Calculated properties

At the r²SCAN level, Mn2NiSb2 (P-6m2) shows an E$_{form}$ of -0.2 eV/atom.

According to r2SCAN+U+rVV10, FeCs$_2$Cl$_4$ (Imma) has an E$_{form}$ of -1.8 eV/atom.